Computed values

| Crystal | Symmetry | System | lab value | Theory | Result |
|---|---|---|---|---|---|
| Al$_{2}$SeSCl$_{2}$ | Pm, #6 | -2.4% [010] uniaxial strain | - | HSE06+D3 | strong-absorption onset (α = 10 μm⁻¹) 5.436 eV; reflectivity at 589 nm 10.73 %; refractive index at a wavelength of 589 nm 1.974; extinction coefficient κ (λ = 589 nm) 0.000; refractive index at a wavelength of 193 nm 2.901; extinction coefficient κ (λ = 193 nm) 0.654 |
| Zr$_{2}$N$_{2}$Te | Immm, #71 | +3% (001) biaxial strain, out-of-plane dimension fixed | - | DFT-PBEsol | strong-absorption onset (α = 10 μm⁻¹) 2.108 eV; reflectivity at 589 nm 38.84 %; refractive index at a wavelength of 589 nm 4.255; extinction coefficient κ (λ = 589 nm) 0.463; refractive index at a wavelength of 193 nm 2.073; extinction coefficient κ (λ = 193 nm) 1.753 |
| Mg$_{2}$InSbO$_{6}$ | R3, #146 | -1% [0001] uniaxial strain | - | DFT-HSE06 | strong-absorption onset (α = 10 μm⁻¹) 5.210 eV; reflectivity at 589 nm 8.411 %; refractive index at a wavelength of 589 nm 1.817; extinction coefficient κ (λ = 589 nm) 0.000; refractive index at a wavelength of 193 nm 2.062; extinction coefficient κ (λ = 193 nm) 0.319 |
| La$_{2}$Sn$_{2}$O$_{5}$Se$_{2}$ | I4/mmm, #139 | - | - | DFT-HSE06 | strong-absorption onset (α = 10 μm⁻¹) 2.737 eV; reflectivity at 589 nm 19.70 %; refractive index at a wavelength of 589 nm 2.576; extinction coefficient κ (λ = 589 nm) 0.210; refractive index at a wavelength of 193 nm 2.472; extinction coefficient κ (λ = 193 nm) 1.391 |
| hexagonal delafossite YCuO$_{2}$ | - | biaxial ε$_{∥}$ = -4.5%, (0001) plane | - | DFT-PBEsol | strong-absorption onset (α = 10 μm⁻¹) 2.842 eV; reflectivity at 589 nm 19.39 %; refractive index at a wavelength of 589 nm 2.573; extinction coefficient κ (λ = 589 nm) 0.000; refractive index at a wavelength of 193 nm 1.835 |
| NaBe$_{2}$Zn$_{2}$P$_{3}$ | R$\bar{3}$m, #166 | R$\bar{3}$m configuration, 100% heteroatomic pairs | - | PBE0-1/3 | strong-absorption onset (α = 10 μm⁻¹) 3.522 eV; reflectivity at 589 nm 23.23 %; refractive index at a wavelength of 589 nm 2.861; extinction coefficient κ (λ = 589 nm) 0.000; refractive index at a wavelength of 193 nm 3.418; extinction coefficient κ (λ = 193 nm) 2.447 |
| Lu2NbVO8 | C2 | at 4.5 GPa | - | DFT-HSE06 | strong-absorption onset (α = 10 μm⁻¹) 4.525 eV; reflectivity at 589 nm 15.96 %; refractive index at a wavelength of 589 nm 2.331; extinction coefficient κ (λ = 589 nm) 0.000; refractive index at a wavelength of 193 nm 2.818; extinction coefficient κ (λ = 193 nm) 1.071 |
| InGa$_{4}$AlN$_{6}$ | Pmm2, #25 | - | - | DFT-PBEsol | strong-absorption onset (α = 10 μm⁻¹) 3.019 eV; reflectivity at 589 nm 20.24 %; refractive index at a wavelength of 589 nm 2.593; extinction coefficient κ (λ = 589 nm) 0.305; refractive index at a wavelength of 193 nm 2.640; extinction coefficient κ (λ = 193 nm) 1.370 |
| Ca$_{6}$W$_{2}$N$_{6}$O | R$\bar{3}$, #148 | - | - | r²SCAN+rVV10 | strong-absorption onset (α = 10 μm⁻¹) 1.972 eV; reflectivity at 589 nm 25.01 %; refractive index at a wavelength of 589 nm 2.849; extinction coefficient κ (λ = 589 nm) 0.618; refractive index at a wavelength of 193 nm 1.796; extinction coefficient κ (λ = 193 nm) 1.435 |
| BeZn3TeS3 | Amm2 | - | - | DFT-HSE06 | strong-absorption onset (α = 10 μm⁻¹) 4.307 eV; reflectivity at 589 nm 17.39 %; refractive index at a wavelength of 589 nm 2.431; extinction coefficient κ (λ = 589 nm) 0.000; refractive index at a wavelength of 193 nm 3.097; extinction coefficient κ (λ = 193 nm) 1.605 |
| chalcopyrite CuBSe2 | I-42d | -3% biaxial strain in the (001) plane | - | DFT-PBEsol | strong-absorption onset (α = 10 μm⁻¹) 2.424 eV; reflectivity at 589 nm 35.64 %; refractive index at a wavelength of 589 nm 3.962; extinction coefficient κ (λ = 589 nm) 0.055; refractive index at a wavelength of 193 nm 2.566; extinction coefficient κ (λ = 193 nm) 2.115 |
| cubic KNbO$_{3}$ | - | +3% strain along [001], no Poisson relaxation | unstrained KNbO3 (Amm2): refractive index = 2.33 (at 633 nm) | rSCAN | strong-absorption onset (α = 10 μm⁻¹) 2.720 eV; reflectivity at 589 nm 20.91 %; refractive index at a wavelength of 589 nm 2.685; extinction coefficient κ (λ = 589 nm) 0.000; refractive index at a wavelength of 193 nm 1.474; extinction coefficient κ (λ = 193 nm) 0.602 |
| SiC | P3m1, #156 | +2% strain along [1$\bar{1}$00], no Poisson relaxation | unstrained SiC (moissanite, P63mc): refractive index = 2.69 (single crystal) | DFT-HSE06 | strong-absorption onset (α = 10 μm⁻¹) 5.692 eV; reflectivity at 589 nm 18.55 %; refractive index at a wavelength of 589 nm 2.513; extinction coefficient κ (λ = 589 nm) 0.000; refractive index at a wavelength of 193 nm 3.671; extinction coefficient κ (λ = 193 nm) 0.554 |
| CaWO$_{4}$ | I4$_{1}$/a, #88 | +2.25% [110]/[001] shear strain | unstrained CaWO4 (I41/a): refractive index = 1.94 (at 420 nm) | DFT-r2SCAN | strong-absorption onset (α = 10 μm⁻¹) 4.919 eV; reflectivity at 589 nm 12.92 %; refractive index at a wavelength of 589 nm 2.122; extinction coefficient κ (λ = 589 nm) 0.000; refractive index at a wavelength of 193 nm 2.044; extinction coefficient κ (λ = 193 nm) 0.784 |
| double perovskite Ca$_{3}$WO$_{6}$ | - | -1.2% [100] uniaxial strain | - | DFT-r2SCAN | strong-absorption onset (α = 10 μm⁻¹) 4.070 eV; reflectivity at 589 nm 13.95 %; refractive index at a wavelength of 589 nm 2.193; extinction coefficient κ (λ = 589 nm) 0.000; refractive index at a wavelength of 193 nm 1.587; extinction coefficient κ (λ = 193 nm) 0.575 |
| MgGeF6 | P-31c | - | - | DFT-PBEsol | strong-absorption onset (α = 10 μm⁻¹) 6.585 eV; reflectivity at 589 nm 3.624 %; refractive index at a wavelength of 589 nm 1.470; extinction coefficient κ (λ = 589 nm) 0.000; refractive index at a wavelength of 193 nm 1.679; extinction coefficient κ (λ = 193 nm) 0.132 |
| Sr3Pb5O8 | I4mm | on the lattice of Ba3Pb5O8 | - | DFT-HSE06 | strong-absorption onset (α = 10 μm⁻¹) 3.189 eV; reflectivity at 589 nm 17.51 %; refractive index at a wavelength of 589 nm 2.439; extinction coefficient κ (λ = 589 nm) 0.000; refractive index at a wavelength of 193 nm 1.970; extinction coefficient κ (λ = 193 nm) 1.569 |
| ScHSSe | Cmc2$_{1}$, #36 | biaxial ε$_{∥}$ = +2%, (010) plane | - | r²SCAN+D3(BJ) | strong-absorption onset (α = 10 μm⁻¹) 2.517 eV; reflectivity at 589 nm 23.30 %; refractive index at a wavelength of 589 nm 2.858; extinction coefficient κ (λ = 589 nm) 0.144; refractive index at a wavelength of 193 nm 1.656; extinction coefficient κ (λ = 193 nm) 1.038 |
| SrTaNO$_{2}$ | Pmc2$_{1}$, #26 | +2% [010] uniaxial strain | - | DFT-HSE06 | strong-absorption onset (α = 10 μm⁻¹) 4.003 eV; reflectivity at 589 nm 16.65 %; refractive index at a wavelength of 589 nm 2.378; extinction coefficient κ (λ = 589 nm) 0.000; refractive index at a wavelength of 193 nm 2.239 |
| MgSn$_{2}$Zn$_{3}$O$_{6}$ | P4mm, #99 | - | - | HSE06+D3(BJ) | strong-absorption onset (α = 10 μm⁻¹) 3.785 eV; reflectivity at 589 nm 13.24 %; refractive index at a wavelength of 589 nm 2.144; extinction coefficient κ (λ = 589 nm) 0.000; refractive index at a wavelength of 193 nm 2.081; extinction coefficient κ (λ = 193 nm) 0.809 |
| AgH$_{4}$WNSe$_{4}$ | I$\bar{4}$, #82 | using the AgH$_{4}$WNS$_{4}$ cell parameters | - | mBJ | strong-absorption onset (α = 10 μm⁻¹) 1.761 eV; reflectivity at 589 nm 33.31 %; refractive index at a wavelength of 589 nm 2.903; extinction coefficient κ (λ = 589 nm) 1.476; refractive index at a wavelength of 193 nm 1.817; extinction coefficient κ (λ = 193 nm) 1.166 |
| MgGeP2 | I-42d | - | - | HSE12 | strong-absorption onset (α = 10 μm⁻¹) 3.117 eV; reflectivity at 589 nm 26.20 %; refractive index at a wavelength of 589 nm 3.097; extinction coefficient κ (λ = 589 nm) 0.000; refractive index at a wavelength of 193 nm 2.145; extinction coefficient κ (λ = 193 nm) 2.543 |
| delafossite AgAlO2 | R-3m | +1.5% uniaxial strain along [11-20], other dimensions held | - | DFT-HSE06 | strong-absorption onset (α = 10 μm⁻¹) 4.235 eV; reflectivity at 589 nm 13.21 %; refractive index at a wavelength of 589 nm 2.142; extinction coefficient κ (λ = 589 nm) 0.000; refractive index at a wavelength of 193 nm 1.805; extinction coefficient κ (λ = 193 nm) 1.319 |
| ZnGeF6 | P-31c | - | - | HSEsol | strong-absorption onset (α = 10 μm⁻¹) 8.093 eV; reflectivity at 589 nm 3.205 %; refractive index at a wavelength of 589 nm 1.436; extinction coefficient κ (λ = 589 nm) 0.000; refractive index at a wavelength of 193 nm 1.535; extinction coefficient κ (λ = 193 nm) 0.000 |